Relaxed structures from a DFT study of a neutral Sn atom on C's site in H-covered diamond(001)-2×1

They can include metastable forms and reference structures, such as a clean host or a free molecule. Learned potentials proposed many of the starting structures, and made any amorphous part.

A slab (C223H32Sn), relaxed in r2SCAN+rVV10 with the first 48 atoms held:
256
Lattice="10.0618 0 0 0 10.0618 0 0 0 25" pbc="T T F"
H 1.184 0 6
H 3.847 0 6
H 6.215 0 6
H 8.878 0 6
H 1.184 2.515 6
H 3.847 2.515 6
H 6.215 2.515 6
H 8.878 2.515 6
H 1.184 5.031 6
H 3.847 5.031 6
H 6.215 5.031 6
H 8.878 5.031 6
H 1.184 7.546 6
H 3.847 7.546 6
H 6.215 7.546 6
H 8.878 7.546 6
C 0.8 0 7.01
C 4.231 0 7.01
C 5.831 0 7.01
C 9.262 0 7.01
C 0.8 2.515 7.01
C 4.231 2.515 7.01
C 5.831 2.515 7.01
C 9.262 2.515 7.01
C 0.8 5.031 7.01
C 4.231 5.031 7.01
C 5.831 5.031 7.01
C 9.262 5.031 7.01
C 0.8 7.546 7.01
C 4.231 7.546 7.01
C 5.831 7.546 7.01
C 9.262 7.546 7.01
C 1.258 1.258 7.785
C 3.773 1.258 7.785
C 6.289 1.258 7.785
C 8.804 1.258 7.785
C 1.258 3.773 7.785
C 3.773 3.773 7.785
C 6.289 3.773 7.785
C 8.804 3.773 7.785
C 1.258 6.289 7.785
C 3.773 6.289 7.785
C 6.289 6.289 7.785
C 8.804 6.289 7.785
C 1.258 8.804 7.785
C 3.773 8.804 7.785
C 6.289 8.804 7.785
C 8.804 8.804 7.785
C 2.516 1.258 8.623
C 7.546 1.258 8.623
C 2.516 3.773 8.623
C 7.546 3.773 8.623
C 2.516 6.288 8.623
C 7.546 6.288 8.623
C 2.516 8.804 8.624
C 7.546 8.804 8.623
C 0 1.258 8.782
C 5.031 1.258 8.782
C 0 3.773 8.781
C 5.031 3.773 8.781
C 0 6.288 8.782
C 5.031 6.288 8.782
C 0 8.804 8.782
C 5.031 8.804 8.782
C 2.516 0 9.546
C 7.546 0.001 9.546
C 2.516 2.516 9.546
C 7.546 2.516 9.546
C 2.516 5.031 9.546
C 7.546 5.03 9.546
C 2.516 7.546 9.546
C 7.546 7.546 9.546
C 0 0 9.633
C 5.031 0 9.633
C 0 2.516 9.633
C 5.031 2.516 9.633
C 0 5.03 9.633
C 5.031 5.031 9.633
C 0 7.546 9.633
C 5.031 7.546 9.633
C 1.27 0.001 10.48
C 3.762 0.001 10.481
C 6.3 0.001 10.481
C 8.792 0.001 10.48
C 1.27 2.516 10.481
C 3.762 2.516 10.481
C 6.3 2.516 10.481
C 8.792 2.516 10.48
C 1.27 5.03 10.481
C 3.762 5.03 10.481
C 6.3 5.03 10.481
C 8.792 5.03 10.481
C 1.27 7.546 10.48
C 3.762 7.546 10.481
C 6.3 7.546 10.481
C 8.792 7.546 10.48
C 1.271 1.259 11.37
C 3.761 1.259 11.371
C 6.301 1.259 11.37
C 8.79 1.26 11.369
C 1.271 3.773 11.371
C 3.761 3.773 11.372
C 6.301 3.773 11.372
C 8.79 3.773 11.371
C 1.271 6.287 11.37
C 3.761 6.287 11.371
C 6.301 6.287 11.371
C 8.79 6.287 11.369
C 1.272 8.804 11.368
C 3.761 8.804 11.369
C 6.301 8.804 11.369
C 8.79 8.804 11.368
C 0 1.259 12.255
C 2.517 1.26 12.262
C 5.031 1.26 12.259
C 7.545 1.26 12.262
C 0 3.773 12.257
C 2.517 3.773 12.264
C 5.031 3.773 12.261
C 7.545 3.773 12.264
C 0 6.287 12.255
C 2.517 6.287 12.262
C 5.031 6.286 12.259
C 7.545 6.286 12.262
C -0.001 8.804 12.252
C 2.518 8.804 12.26
C 5.032 8.804 12.256
C 7.545 8.804 12.26
C -0.001 0 13.145
C 2.517 0.002 13.143
C 7.546 0.003 13.143
C 2.517 2.517 13.15
C 2.517 5.029 13.15
C -0.001 7.547 13.145
C 2.517 7.545 13.143
C 7.546 7.544 13.143
C 5.032 0.002 13.151
C 0 2.517 13.151
C 5.03 2.518 13.159
C 7.543 2.518 13.15
C 0 5.029 13.151
C 5.03 5.029 13.159
C 7.543 5.028 13.15
C 5.032 7.545 13.151
C 1.27 -0.001 14.029
C 3.763 0.003 14.037
C 6.304 0.004 14.036
C 8.791 0 14.032
C 1.273 2.516 14.039
C 3.76 2.518 14.049
C 6.298 2.519 14.05
C 8.789 2.516 14.038
C 1.273 5.031 14.039
C 3.76 5.028 14.049
C 6.298 5.027 14.05
C 8.789 5.03 14.038
C 1.27 7.547 14.029
C 3.763 7.544 14.037
C 6.304 7.543 14.036
C 8.791 7.546 14.032
C 1.269 1.252 14.918
C 3.762 1.262 14.934
C 6.301 1.263 14.934
C 8.791 1.256 14.921
C 1.273 3.773 14.933
C 3.758 3.773 14.95
C 8.788 3.773 14.928
C 1.269 6.294 14.918
C 3.762 6.285 14.934
C 6.301 6.283 14.935
C 8.791 6.291 14.922
C 1.27 8.804 14.916
C 3.763 8.804 14.918
C 6.309 8.804 14.915
C 8.793 8.804 14.92
C 6.292 3.773 14.953
C 5.043 8.804 15.744
C 0 1.255 15.758
C 5.034 1.267 15.785
C 5.014 3.773 15.816
C 10.06 3.773 15.764
C -0.001 6.292 15.758
C 5.034 6.28 15.785
C 0.002 8.804 15.758
C 2.506 1.247 15.859
C 7.552 1.255 15.867
C 2.52 3.773 15.89
C 7.544 3.773 15.879
C 2.506 6.3 15.859
C 7.552 6.291 15.867
C 2.512 8.804 15.857
C 7.553 8.804 15.863
C 10.059 2.511 16.61
C 10.059 5.035 16.61
C 0.003 7.548 16.61
C 5.043 7.556 16.598
C 0.003 10.06 16.61
C 5.043 10.052 16.598
C 5.016 2.532 16.689
C 5.016 5.014 16.689
C 2.501 2.482 16.798
C 7.554 2.501 16.794
C 7.554 5.045 16.794
C 2.501 5.064 16.798
C 7.554 7.55 16.79
C 2.516 7.559 16.783
C 2.516 10.049 16.783
C 7.554 10.058 16.79
C 3.797 2.386 17.632
C 1.163 2.506 17.595
C 6.23 2.51 17.645
C 8.896 2.511 17.604
C 1.163 5.04 17.595
C 6.23 5.036 17.645
C 8.896 5.036 17.604
C 3.797 5.16 17.632
C 8.897 7.549 17.602
C 1.172 7.55 17.602
C 3.876 7.591 17.574
C 6.211 7.556 17.594
C 3.876 10.017 17.574
C 1.172 10.058 17.602
C 6.211 10.052 17.594
C 8.897 10.06 17.602
C 4.205 1.15 18.398
C 5.851 1.225 18.421
C 0.812 1.255 18.412
C 9.252 1.254 18.414
C 0.818 3.773 18.398
C 9.265 3.773 18.408
C 0.812 6.292 18.412
C 5.851 6.322 18.421
C 9.252 6.293 18.414
C 4.205 6.396 18.398
C 0.814 8.804 18.413
C 4.226 8.804 18.385
C 5.852 8.804 18.402
C 9.252 8.804 18.413
C 6.177 3.773 18.521
Sn 4.116 3.773 19.166
H 6.931 3.773 19.304
H 3.778 1.063 19.405
H 6.264 1.192 19.435
H 1.245 1.259 19.419
H 8.821 1.252 19.421
H 1.226 3.773 19.414
H 8.874 3.773 19.427
H 1.245 6.287 19.419
H 8.821 6.294 19.421
H 6.264 6.355 19.435
H 3.778 6.484 19.405
H 1.244 8.804 19.42
H 3.781 8.804 19.387
H 6.275 8.804 19.413
H 8.821 8.804 19.419
H 3.425 3.768 20.712

A slab (C223H32Sn), relaxed in r2SCAN+rVV10 with the first 48 atoms held:
256
Lattice="10.0618 0 0 0 10.0618 0 0 0 25" pbc="T T F"
H 1.184 0 6
H 3.847 0 6
H 6.215 0 6
H 8.878 0 6
H 1.184 2.515 6
H 3.847 2.515 6
H 6.215 2.515 6
H 8.878 2.515 6
H 1.184 5.031 6
H 3.847 5.031 6
H 6.215 5.031 6
H 8.878 5.031 6
H 1.184 7.546 6
H 3.847 7.546 6
H 6.215 7.546 6
H 8.878 7.546 6
C 0.8 0 7.01
C 4.231 0 7.01
C 5.831 0 7.01
C 9.262 0 7.01
C 0.8 2.515 7.01
C 4.231 2.515 7.01
C 5.831 2.515 7.01
C 9.262 2.515 7.01
C 0.8 5.031 7.01
C 4.231 5.031 7.01
C 5.831 5.031 7.01
C 9.262 5.031 7.01
C 0.8 7.546 7.01
C 4.231 7.546 7.01
C 5.831 7.546 7.01
C 9.262 7.546 7.01
C 1.258 1.258 7.785
C 3.773 1.258 7.785
C 6.289 1.258 7.785
C 8.804 1.258 7.785
C 1.258 3.773 7.785
C 3.773 3.773 7.785
C 6.289 3.773 7.785
C 8.804 3.773 7.785
C 1.258 6.289 7.785
C 3.773 6.289 7.785
C 6.289 6.289 7.785
C 8.804 6.289 7.785
C 1.258 8.804 7.785
C 3.773 8.804 7.785
C 6.289 8.804 7.785
C 8.804 8.804 7.785
C 2.516 1.258 8.624
C 7.546 1.258 8.623
C 2.516 3.773 8.624
C 7.546 3.773 8.623
C 2.516 6.289 8.624
C 7.546 6.289 8.623
C 2.516 8.804 8.624
C 7.546 8.804 8.623
C 0.001 1.258 8.781
C 5.03 1.258 8.782
C 0.001 3.773 8.781
C 5.03 3.773 8.782
C 0.001 6.289 8.782
C 5.03 6.289 8.782
C 0.001 8.804 8.782
C 5.03 8.804 8.782
C 2.516 0 9.547
C 7.546 0 9.546
C 2.516 2.515 9.547
C 7.546 2.515 9.546
C 2.516 5.03 9.547
C 7.546 5.031 9.546
C 2.516 7.546 9.547
C 7.546 7.546 9.546
C 0.001 0 9.633
C 5.03 0 9.633
C 0.001 2.515 9.633
C 5.03 2.515 9.633
C 0.001 5.031 9.633
C 5.03 5.031 9.633
C 0.001 7.546 9.633
C 5.03 7.546 9.633
C 1.271 0 10.481
C 3.762 0.001 10.482
C 6.298 0.001 10.481
C 8.793 0 10.479
C 1.271 2.515 10.481
C 3.761 2.515 10.482
C 6.298 2.515 10.481
C 8.792 2.515 10.479
C 1.271 5.03 10.481
C 3.762 5.03 10.482
C 6.298 5.03 10.481
C 8.793 5.031 10.479
C 1.272 7.546 10.481
C 3.762 7.546 10.482
C 6.298 7.546 10.48
C 8.792 7.546 10.478
C 1.272 1.259 11.371
C 3.76 1.259 11.373
C 6.299 1.259 11.37
C 8.79 1.259 11.368
C 1.272 3.772 11.371
C 3.76 3.772 11.373
C 6.299 3.772 11.37
C 8.79 3.772 11.368
C 1.274 6.288 11.37
C 3.761 6.288 11.372
C 6.299 6.288 11.369
C 8.792 6.289 11.367
C 1.274 8.805 11.37
C 3.761 8.805 11.372
C 6.299 8.805 11.369
C 8.792 8.804 11.367
C 0.001 1.258 12.254
C 2.517 1.259 12.267
C 5.028 1.259 12.262
C 7.543 1.259 12.259
C 0.001 3.773 12.254
C 2.517 3.772 12.267
C 5.028 3.771 12.262
C 7.543 3.772 12.259
C 0.003 6.289 12.252
C 2.519 6.287 12.266
C 5.029 6.287 12.26
C 7.545 6.288 12.257
C 0.003 8.803 12.252
C 2.519 8.805 12.266
C 5.029 8.806 12.26
C 7.545 8.804 12.257
C 7.543 0.001 13.139
C 7.54 2.515 13.144
C 10.06 2.515 13.148
C 0 5.033 13.144
C 7.543 5.03 13.139
C 0.008 7.546 13.147
C 7.549 7.546 13.138
C 0 10.06 13.144
C 2.518 0.003 13.152
C 5.028 0.004 13.157
C 2.516 2.515 13.155
C 5.026 2.515 13.163
C 2.518 5.028 13.152
C 5.028 5.027 13.157
C 2.523 7.546 13.151
C 5.032 7.546 13.153
C 6.301 0.004 14.037
C 1.269 2.515 14.039
C 6.295 2.515 14.048
C 8.784 2.515 14.028
C 1.269 5.033 14.034
C 6.301 5.027 14.037
C 8.788 5.033 14.024
C 1.284 7.546 14.043
C 3.765 7.546 14.048
C 6.307 7.546 14.031
C 8.8 7.546 14.024
C 1.269 10.06 14.034
C 8.788 10.059 14.024
C 3.759 0.008 14.055
C 3.757 2.515 14.062
C 3.759 5.023 14.055
C 1.255 1.247 14.92
C 6.292 1.257 14.938
C 8.777 1.252 14.909
C 1.255 3.784 14.92
C 6.292 3.774 14.938
C 8.777 3.779 14.909
C 1.282 6.285 14.931
C 3.77 6.281 14.938
C 6.312 6.285 14.915
C 8.802 6.292 14.909
C 1.282 8.808 14.931
C 3.77 8.812 14.938
C 6.312 8.808 14.915
C 8.802 8.801 14.909
C 3.755 1.267 14.962
C 3.755 3.764 14.962
C 10.034 1.251 15.747
C 10.034 3.779 15.747
C 5.027 1.27 15.818
C 5.027 3.761 15.818
C 0.009 6.29 15.757
C 5.052 6.28 15.763
C 7.567 6.293 15.843
C 0.009 8.803 15.757
C 5.052 8.813 15.763
C 7.567 8.799 15.843
C 2.489 1.255 15.886
C 7.539 1.254 15.861
C 2.489 3.776 15.886
C 7.539 3.776 15.861
C 2.532 6.282 15.891
C 2.532 8.811 15.891
C 5.064 0.002 16.65
C 9.967 2.515 16.584
C -0.001 5.034 16.605
C 5.064 5.029 16.65
C 0.014 7.546 16.61
C 5.064 7.546 16.583
C -0.001 10.058 16.605
C 2.301 2.515 16.733
C 5.05 2.515 16.691
C 2.53 0.011 16.844
C 7.525 2.515 16.794
C 2.53 5.02 16.844
C 7.571 5.05 16.766
C 2.535 7.546 16.8
C 7.572 7.546 16.765
C 7.571 10.043 16.766
C 1.026 2.515 17.531
C 1.16 0.005 17.614
C 6.215 2.515 17.648
C 8.833 2.515 17.586
C 1.16 5.026 17.614
C 8.891 5.042 17.585
C 6.276 5.059 17.591
C 1.18 7.546 17.613
C 3.906 7.546 17.561
C 6.246 7.546 17.566
C 8.904 7.546 17.591
C 6.276 10.034 17.591
C 8.891 10.051 17.585
C 3.952 5.093 17.696
C 3.952 10 17.696
C 0.747 1.272 18.387
C 9.209 1.252 18.395
Sn 3.543 2.515 18.351
C 0.747 3.759 18.387
C 9.209 3.779 18.395
C 0.806 6.286 18.421
C 5.907 6.325 18.39
C 9.247 6.292 18.405
C 4.268 6.372 18.389
C 4.268 8.721 18.389
C 0.806 8.807 18.421
C 5.907 8.768 18.39
C 9.247 8.801 18.405
C 6.028 1.19 18.473
C 6.028 3.841 18.473
C 4.533 0.868 18.842
C 4.533 4.163 18.842
H 6.642 1.18 19.379
H 8.787 1.24 19.403
H 1.186 1.336 19.391
H 1.186 3.695 19.391
H 8.787 3.791 19.403
H 6.642 3.851 19.379
H 1.229 6.282 19.432
H 6.336 6.344 19.398
H 8.806 6.292 19.407
H 3.841 6.431 19.395
H 3.841 8.662 19.395
H 6.336 8.749 19.398
H 1.229 8.811 19.432
H 8.806 8.8 19.407
H 4.424 0.427 19.826
H 4.424 4.604 19.826

A slab (C223H32Sn), relaxed in r2SCAN+rVV10 with the first 48 atoms held:
256
Lattice="10.0618 0 0 0 10.0618 0 0 0 25" pbc="T T F"
H 1.184 0 6
H 3.847 0 6
H 6.215 0 6
H 8.878 0 6
H 1.184 2.515 6
H 3.847 2.515 6
H 6.215 2.515 6
H 8.878 2.515 6
H 1.184 5.031 6
H 3.847 5.031 6
H 6.215 5.031 6
H 8.878 5.031 6
H 1.184 7.546 6
H 3.847 7.546 6
H 6.215 7.546 6
H 8.878 7.546 6
C 0.8 0 7.01
C 4.231 0 7.01
C 5.831 0 7.01
C 9.262 0 7.01
C 0.8 2.515 7.01
C 4.231 2.515 7.01
C 5.831 2.515 7.01
C 9.262 2.515 7.01
C 0.8 5.031 7.01
C 4.231 5.031 7.01
C 5.831 5.031 7.01
C 9.262 5.031 7.01
C 0.8 7.546 7.01
C 4.231 7.546 7.01
C 5.831 7.546 7.01
C 9.262 7.546 7.01
C 1.258 1.258 7.785
C 3.773 1.258 7.785
C 6.289 1.258 7.785
C 8.804 1.258 7.785
C 1.258 3.773 7.785
C 3.773 3.773 7.785
C 6.289 3.773 7.785
C 8.804 3.773 7.785
C 1.258 6.289 7.785
C 3.773 6.289 7.785
C 6.289 6.289 7.785
C 8.804 6.289 7.785
C 1.258 8.804 7.785
C 3.773 8.804 7.785
C 6.289 8.804 7.785
C 8.804 8.804 7.785
C 2.515 1.258 8.624
C 7.546 1.258 8.623
C 2.515 3.773 8.624
C 7.546 3.773 8.623
C 2.515 6.289 8.623
C 7.546 6.288 8.622
C 2.515 8.804 8.623
C 7.546 8.804 8.622
C 0 1.258 8.782
C 5.031 1.258 8.782
C 0 3.773 8.782
C 5.031 3.773 8.782
C 0 6.288 8.781
C 5.031 6.288 8.781
C 0 8.804 8.781
C 5.031 8.804 8.781
C 2.515 0 9.547
C 7.546 0.001 9.546
C 2.515 2.515 9.547
C 7.546 2.515 9.547
C 2.515 5.031 9.547
C 7.546 5.03 9.546
C 2.515 7.546 9.545
C 7.546 7.546 9.543
C 0 0 9.634
C 5.03 0 9.634
C 0 2.515 9.634
C 5.03 2.515 9.634
C 0 5.031 9.634
C 5.03 5.031 9.634
C 0 7.546 9.632
C 5.031 7.546 9.632
C 1.27 0 10.482
C 3.761 0 10.482
C 6.3 0 10.481
C 8.792 0 10.481
C 1.27 2.515 10.483
C 3.761 2.515 10.483
C 6.3 2.515 10.482
C 8.793 2.515 10.482
C 1.27 5.031 10.482
C 3.761 5.031 10.482
C 6.3 5.031 10.481
C 8.792 5.031 10.481
C 1.27 7.546 10.48
C 3.761 7.546 10.48
C 6.302 7.546 10.477
C 8.79 7.546 10.477
C 1.272 1.258 11.373
C 3.759 1.258 11.373
C 6.301 1.259 11.371
C 8.792 1.259 11.371
C 1.272 3.773 11.373
C 3.759 3.773 11.373
C 6.301 3.772 11.371
C 8.792 3.772 11.371
C 1.271 6.29 11.369
C 3.76 6.29 11.369
C 6.303 6.29 11.366
C 8.79 6.29 11.366
C 1.271 8.803 11.369
C 3.76 8.803 11.369
C 6.303 8.802 11.366
C 8.79 8.802 11.366
C 0.001 1.257 12.258
C 2.515 1.257 12.268
C 5.03 1.257 12.258
C 7.546 1.259 12.265
C 0.001 3.774 12.258
C 2.515 3.774 12.268
C 5.03 3.774 12.258
C 7.546 3.772 12.265
C 2.515 6.29 12.265
C 5.033 6.292 12.251
C 7.546 6.288 12.26
C 10.059 6.292 12.251
C 2.515 8.803 12.265
C 5.033 8.801 12.251
C 7.546 8.804 12.26
C 10.059 8.801 12.251
C 7.546 0.002 13.148
C 2.515 5.034 13.149
C 5.035 5.041 13.142
C 7.546 5.029 13.148
C 10.058 5.041 13.142
C 0.001 7.546 13.149
C 5.03 7.546 13.149
C 7.546 7.546 13.142
C 2.515 10.059 13.149
C 5.035 10.052 13.142
C 10.058 10.052 13.142
C 0.003 2.515 13.158
C 2.515 2.515 13.158
C 5.027 2.515 13.158
C 7.546 2.515 13.152
C 2.515 7.546 13.155
C 6.298 -0.001 14.036
C 8.795 -0.001 14.036
C 6.296 2.515 14.044
C 8.796 2.515 14.044
C 1.251 5.044 14.029
C 3.78 5.044 14.029
C 6.298 5.032 14.036
C 8.795 5.032 14.036
C 1.271 7.546 14.05
C 3.76 7.546 14.05
C 6.297 7.546 14.03
C 8.795 7.546 14.03
C 1.251 10.049 14.029
C 3.78 10.049 14.029
C 1.273 2.515 14.054
C 3.758 2.515 14.054
C 1.259 1.224 14.923
C 3.772 1.224 14.923
C 6.297 1.258 14.933
C 8.796 1.258 14.933
C 1.259 3.807 14.923
C 3.772 3.807 14.923
C 6.297 3.773 14.933
C 8.796 3.773 14.933
C 1.267 6.292 14.943
C 3.764 6.292 14.943
C 6.299 6.292 14.918
C 8.794 6.292 14.918
C 1.267 8.801 14.943
C 3.764 8.801 14.943
C 6.299 8.801 14.918
C 8.794 8.801 14.918
C 2.515 1.074 15.765
C 5.036 1.257 15.808
C 10.057 1.257 15.808
C 5.036 3.774 15.808
C 10.057 3.774 15.808
C 2.516 3.957 15.765
C 5.036 6.289 15.775
C 7.546 6.298 15.841
C 10.056 6.289 15.775
C 5.036 8.804 15.775
C 7.546 8.794 15.841
C 10.056 8.804 15.775
C 7.546 1.25 15.852
C 7.546 3.78 15.852
C 2.515 6.317 15.917
C 2.515 8.776 15.917
C 5.054 5.033 16.643
C 10.039 5.033 16.643
C 5.04 7.546 16.621
C 10.053 7.546 16.621
C 5.054 10.06 16.643
C 10.039 10.06 16.643
C 5.102 2.515 16.715
C 9.99 2.515 16.715
C 7.546 2.515 16.764
C 2.515 5.073 16.828
C 7.546 5.062 16.754
C 2.515 7.546 16.83
C 7.546 7.546 16.769
C 2.515 10.02 16.828
C 7.546 10.031 16.754
Sn 2.515 2.515 17.097
C 6.318 2.515 17.619
C 8.775 2.515 17.619
C 6.261 5.059 17.587
C 8.832 5.059 17.587
C 1.145 7.546 17.63
C 3.886 7.546 17.63
C 6.223 7.546 17.591
C 8.87 7.546 17.591
C 6.261 10.034 17.587
C 8.832 10.034 17.587
C 1.101 0.001 17.675
C 3.93 0.001 17.675
C 1.101 5.03 17.675
C 3.93 5.03 17.675
C 0.833 2.515 17.965
C 4.198 2.515 17.965
C 6.045 1.207 18.442
C 9.048 1.207 18.442
C 6.045 3.823 18.442
C 9.048 3.823 18.442
C 0.76 6.302 18.444
C 4.271 6.302 18.444
C 5.897 6.304 18.411
C 9.196 6.304 18.411
C 0.76 8.791 18.444
C 4.271 8.791 18.444
C 5.897 8.788 18.411
C 9.196 8.788 18.411
C 0.556 1.207 18.599
C 4.475 1.207 18.599
C 0.556 3.824 18.599
C 4.475 3.824 18.599
H 6.565 1.173 19.399
H 8.527 1.173 19.399
H 6.565 3.858 19.399
H 8.527 3.858 19.399
H 6.346 6.312 19.409
H 8.747 6.312 19.409
H 6.346 8.781 19.409
H 8.747 8.781 19.409
H 1.168 6.314 19.46
H 3.862 6.314 19.46
H 1.168 8.779 19.46
H 3.862 8.779 19.46
H 0.918 1.122 19.628
H 4.113 1.122 19.628
H 0.918 3.909 19.628
H 4.113 3.909 19.628

A slab (C223H32Sn), relaxed in r2SCAN+rVV10 with the first 48 atoms held:
256
Lattice="10.0618 0 0 0 10.0618 0 0 0 25" pbc="T T F"
H 1.184 0 6
H 3.847 0 6
H 6.215 0 6
H 8.878 0 6
H 1.184 2.515 6
H 3.847 2.515 6
H 6.215 2.515 6
H 8.878 2.515 6
H 1.184 5.031 6
H 3.847 5.031 6
H 6.215 5.031 6
H 8.878 5.031 6
H 1.184 7.546 6
H 3.847 7.546 6
H 6.215 7.546 6
H 8.878 7.546 6
C 0.8 0 7.01
C 4.231 0 7.01
C 5.831 0 7.01
C 9.262 0 7.01
C 0.8 2.515 7.01
C 4.231 2.515 7.01
C 5.831 2.515 7.01
C 9.262 2.515 7.01
C 0.8 5.031 7.01
C 4.231 5.031 7.01
C 5.831 5.031 7.01
C 9.262 5.031 7.01
C 0.8 7.546 7.01
C 4.231 7.546 7.01
C 5.831 7.546 7.01
C 9.262 7.546 7.01
C 1.258 1.258 7.785
C 3.773 1.258 7.785
C 6.289 1.258 7.785
C 8.804 1.258 7.785
C 1.258 3.773 7.785
C 3.773 3.773 7.785
C 6.289 3.773 7.785
C 8.804 3.773 7.785
C 1.258 6.289 7.785
C 3.773 6.289 7.785
C 6.289 6.289 7.785
C 8.804 6.289 7.785
C 1.258 8.804 7.785
C 3.773 8.804 7.785
C 6.289 8.804 7.785
C 8.804 8.804 7.785
C 2.515 1.258 8.624
C 7.547 1.258 8.624
C 2.515 3.773 8.624
C 7.547 3.773 8.624
C 2.515 6.288 8.623
C 7.547 6.288 8.623
C 2.515 8.804 8.623
C 7.547 8.804 8.623
C 0 1.258 8.782
C 5.031 1.258 8.782
C 0 3.773 8.782
C 5.031 3.773 8.782
C 0 6.288 8.78
C 5.031 6.288 8.781
C 0 8.805 8.78
C 5.031 8.804 8.781
C 2.515 0 9.547
C 7.547 0 9.547
C 2.515 2.515 9.548
C 7.547 2.515 9.548
C 2.515 5.031 9.547
C 7.547 5.031 9.547
C 2.514 7.546 9.545
C 7.547 7.546 9.545
C 0 0.001 9.633
C 5.031 0 9.634
C 0 2.515 9.634
C 5.031 2.515 9.634
C 0 5.03 9.633
C 5.031 5.031 9.634
C 0 7.546 9.629
C 5.031 7.546 9.632
C 1.268 0 10.482
C 3.761 0 10.481
C 6.301 0 10.481
C 8.794 0 10.482
C 1.268 2.515 10.483
C 3.761 2.515 10.483
C 6.301 2.515 10.483
C 8.794 2.515 10.483
C 1.268 5.031 10.482
C 3.761 5.031 10.481
C 6.301 5.031 10.481
C 8.794 5.031 10.482
C 1.265 7.546 10.477
C 3.761 7.546 10.478
C 6.301 7.546 10.478
C 8.796 7.546 10.477
C 1.269 1.259 11.373
C 3.76 1.258 11.372
C 6.302 1.258 11.372
C 8.792 1.259 11.373
C 1.269 3.772 11.373
C 3.76 3.773 11.372
C 6.302 3.773 11.372
C 8.792 3.772 11.373
C 1.267 6.291 11.367
C 3.758 6.291 11.368
C 6.303 6.291 11.368
C 8.795 6.291 11.367
C 1.267 8.801 11.367
C 3.758 8.802 11.368
C 6.303 8.802 11.368
C 8.795 8.801 11.367
C 0 1.259 12.265
C 2.514 1.256 12.265
C 5.031 1.256 12.259
C 7.548 1.256 12.265
C 0 3.772 12.265
C 2.514 3.775 12.265
C 5.031 3.775 12.259
C 7.548 3.775 12.265
C 0 6.289 12.26
C 2.508 6.294 12.255
C 5.031 6.292 12.254
C 7.554 6.294 12.255
C 0 8.804 12.26
C 2.508 8.799 12.255
C 5.031 8.801 12.254
C 7.554 8.799 12.255
C 2.505 5.044 13.135
C 5.031 5.039 13.146
C 7.557 5.044 13.135
C 2.511 7.546 13.145
C 7.55 7.546 13.145
C 2.505 10.049 13.135
C 7.557 10.049 13.135
C 5.031 10.054 13.146
C 0 0.001 13.16
C 0 2.515 13.165
C 2.517 2.515 13.155
C 5.031 2.515 13.159
C 7.544 2.515 13.155
C 0 5.03 13.16
C 0 7.546 13.157
C 5.031 7.546 13.154
C 3.765 2.515 14.049
C 6.297 2.515 14.049
C 1.273 5.033 14.045
C 8.788 5.033 14.045
C 3.735 5.053 14.017
C 6.327 5.053 14.017
C 1.272 7.546 14.044
C 3.755 7.546 14.042
C 6.307 7.546 14.042
C 8.79 7.546 14.044
C 3.735 10.04 14.017
C 6.327 10.04 14.017
C 1.273 10.059 14.045
C 8.788 10.059 14.045
C 1.278 2.515 14.054
C 8.784 2.515 14.054
C 3.746 1.211 14.909
C 6.316 1.211 14.909
C 1.276 1.256 14.944
C 8.786 1.256 14.944
C 1.276 3.775 14.944
C 3.746 3.82 14.909
C 6.316 3.82 14.909
C 8.786 3.775 14.944
C 1.271 6.29 14.936
C 3.754 6.297 14.934
C 6.308 6.297 14.934
C 8.791 6.29 14.936
C 1.271 8.803 14.936
C 3.754 8.796 14.934
C 6.308 8.796 14.934
C 8.791 8.803 14.936
C 5.031 1.022 15.646
C 5.031 4.009 15.646
C 0 1.255 15.772
C 0 3.776 15.772
C 0 6.29 15.774
C 5.031 6.324 15.785
C 0 8.803 15.774
C 5.031 8.768 15.785
C 2.522 1.248 15.911
C 7.54 1.248 15.911
C 2.522 3.783 15.911
C 7.54 3.783 15.911
C 2.514 6.292 15.885
C 7.548 6.292 15.885
C 2.514 8.8 15.885
C 7.548 8.8 15.885
C 0 2.515 16.612
C 0 5.034 16.626
C 5.031 5.097 16.64
C 0 7.546 16.627
C 5.031 7.546 16.618
C 5.031 9.995 16.64
C 0 10.059 16.626
Sn 5.031 2.516 16.818
C 2.514 5.041 16.826
C 7.548 5.041 16.826
C 2.513 7.546 16.809
C 7.548 7.546 16.809
C 2.514 10.052 16.826
C 7.548 10.052 16.826
C 2.466 2.515 16.894
C 7.596 2.515 16.894
C 1.127 2.515 17.598
C 8.935 2.515 17.598
C 1.165 5.033 17.621
C 8.897 5.033 17.621
C 1.168 7.546 17.62
C 3.863 7.546 17.61
C 6.199 7.546 17.61
C 8.894 7.546 17.62
C 1.165 10.059 17.621
C 8.897 10.059 17.621
C 3.854 5.048 17.659
C 6.208 5.048 17.659
C 3.854 10.045 17.659
C 6.208 10.045 17.659
C 3.545 2.515 18.122
C 6.517 2.515 18.122
C 0.802 1.259 18.423
C 9.259 1.259 18.423
C 0.803 3.772 18.423
C 9.259 3.772 18.423
C 0.81 6.289 18.432
C 4.217 6.314 18.435
C 5.845 6.314 18.435
C 9.251 6.289 18.432
C 0.81 8.803 18.432
C 4.217 8.778 18.435
C 5.845 8.778 18.435
C 9.251 8.803 18.432
C 4.138 1.18 18.639
C 5.923 1.18 18.639
C 4.138 3.851 18.639
C 5.923 3.851 18.639
H 1.25 1.282 19.42
H 8.811 1.282 19.42
H 1.251 3.749 19.42
H 8.811 3.749 19.42
H 1.242 6.288 19.438
H 3.79 6.339 19.442
H 6.272 6.339 19.442
H 8.82 6.288 19.438
H 1.242 8.804 19.438
H 3.79 8.754 19.442
H 6.272 8.754 19.442
H 8.82 8.804 19.438
H 3.835 0.905 19.66
H 6.227 0.905 19.66
H 3.835 4.126 19.66
H 6.227 4.126 19.66
